compound & functional & remark & result \\
\hline
the (30-31) twin boundary in WC-type WC & DFT (r2SCAN) & - & radius of the largest sphere that contains no nucleus 2.01 Å \\
the asymmetric 35.4° grain boundary (1 -4 1)/(-11 -4 5) (Σ27) in fcc Ir & DFT (r2SCAN) & - & largest Voronoi-vertex distance to the nearest nucleus 2.18 Å \\
Σ31 (651)[-111] symmetric tilt grain boundary in bcc Mo & DFT (r2SCAN) & - & radius of the largest sphere that contains no nucleus 2.06 Å \\
symmetric tilt grain boundary on the (112) plane about the [1$\bar{1}$0] axis in MoSi$_{2}$ (C11b structure) & DFT (r2SCAN) & - & radius of the largest sphere that contains no nucleus 2.30 Å \\
the Σ11 (7 7 10)/(1 1 14)[1-10] asymmetric tilt grain boundary in bcc Ta & DFT (r2SCAN) & a lower structure may exist; may depend on the cell's size & radius of the largest sphere that contains no nucleus 2.32 Å \\
(411) twin boundary in rutile SnO2 & DFT (r2SCAN) & a lower structure may exist & radius of the largest sphere that contains no nucleus 2.36 Å \\
the Σ3 (112)[1-10] symmetric tilt grain boundary in fcc Cu & DFT (r2SCAN) & - & radius of the largest sphere that contains no nucleus 1.91 Å \\
the Σ3 (110) twist grain boundary in fcc Ag & DFT (r2SCAN) & a lower structure may exist & radius of the largest sphere that contains no nucleus 2.22 Å \\
asymmetric 52.2° grain boundary (3 -4 0)/(2 -11 10) (Σ75) in CsCl-type IrAl & DFT (r2SCAN) & - & largest Voronoi-vertex distance to the nearest nucleus 2.19 Å \\
the Σ25 (430)[001] symmetric tilt grain boundary in fcc Al & DFT (r2SCAN) & - & radius of the largest sphere that contains no nucleus 2.27 Å \\
β-Sn (411) twin GB & DFT (r2SCAN) & r2SCAN puts another bulk phase lower & radius of the largest sphere that contains no nucleus 2.58 Å \\
Σ5 (210)[001] symmetric tilt grain boundary in bcc Fe & DFT (r2SCAN) & r2SCAN probably overstates its magnetism & radius of the largest sphere that contains no nucleus 2.01 Å \\
the Σ9 (221)[1-10] symmetric tilt grain boundary in bcc Nb & DFT (r2SCAN) & - & radius of the largest sphere that contains no nucleus 2.09 Å \\
the Σ5 (210)[001] symmetric tilt grain boundary in fcc Rh & DFT (r2SCAN) & - & radius of the largest sphere that contains no nucleus 2.20 Å \\
Σ7 (321)[-111] symmetric tilt grain boundary in rock-salt ZrN & DFT (r2SCAN) & - & radius of the largest sphere that contains no nucleus 2.13 Å \\
the asymmetric 37° grain boundary (-1 -1 2 1)/(-1 1 0 0) in hcp Ru & DFT (r2SCAN) & - & largest Voronoi-vertex distance to the nearest nucleus 2.14 Å \\
the (10-14) twin boundary in corundum Al2O3 & DFT (r2SCAN) & - & radius of the largest sphere that contains no nucleus 1.94 Å \\
the Os-rich antiphase boundary on (1 0 0) with displacement vector 1/2[1 -1 1] in CsCl-type OsAl & DFT (r2SCAN) & - & largest Voronoi-vertex distance to the nearest nucleus 1.74 Å \\
Σ17 (223)[1$\bar{1}$0] symmetric tilt GB of CsCl-type NiAl & DFT (r2SCAN) & may depend on the cell's size & radius of the largest sphere that contains no nucleus 2.04 Å \\
Σ41 (540)[001] symmetric tilt grain boundary in CsCl-type RuAl & DFT (r2SCAN) & a lower structure may exist; may depend on the cell's size & radius of the largest sphere that contains no nucleus 2.27 Å \\
(22$\bar{4}$3) twin boundary of WC-structured TaN & DFT (r2SCAN) & - & radius of the largest sphere that contains no nucleus 2.23 Å \\
the (11-24)[1-100] symmetric tilt grain boundary in hcp Hf & DFT (r2SCAN) & a lower structure may exist; may depend on the cell's size; the boundary is a wide layer & radius of the largest sphere that contains no nucleus 2.23 Å \\
Σ35 (513)[11-2] symmetric tilt grain boundary in diamond-cubic Si & DFT (r2SCAN) & - & radius of the largest sphere that contains no nucleus 2.73 Å \\
the (10-14) twin boundary in WC-type MoP & DFT (r2SCAN) & a lower structure may exist & radius of the largest sphere that contains no nucleus 2.26 Å \\
the Σ7 (41-50)[0001] symmetric tilt grain boundary in hcp Zr & DFT (r2SCAN) & r2SCAN puts another bulk phase lower; a lower structure may exist; may depend on the cell's size; the boundary is a wide layer & radius of the largest sphere that contains no nucleus 2.23 Å \\
Σ19 (331)[1-10] symmetric tilt grain boundary in fluorite NiSi2 & DFT (r2SCAN) & - & radius of the largest sphere that contains no nucleus 2.45 Å \\
Σ9 (7 7 10)/(-1 -1 14)[1-10] asymmetric tilt grain boundary in bcc W & DFT (r2SCAN) & - & radius of the largest sphere that contains no nucleus 2.26 Å \\
Σ35 (513)[11-2] symmetric tilt grain boundary in L12 Al3Sc & DFT (r2SCAN) & - & radius of the largest sphere that contains no nucleus 2.30 Å \\
symmetric tilt grain boundary on the (201) plane about the [010] axis in WSi$_{2}$ (C11b structure) & DFT (r2SCAN) & a lower structure may exist & radius of the largest sphere that contains no nucleus 2.26 Å \\
the asymmetric 22.6° grain boundary (13 -11 3)/(7 13 -9) (Σ13) in fluorite CoSi2 & DFT (r2SCAN) & - & largest Voronoi-vertex distance to the nearest nucleus 2.30 Å \\
Σ15 (5-12)[11-2] symmetric tilt grain boundary in rock-salt TiN & DFT (r2SCAN) & - & radius of the largest sphere that contains no nucleus 2.52 Å \\
Σ9 (552)/(-1-12)[1-10] asymmetric tilt grain boundary in CsCl-type RhAl & DFT (r2SCAN) & - & radius of the largest sphere that contains no nucleus 2.12 Å \\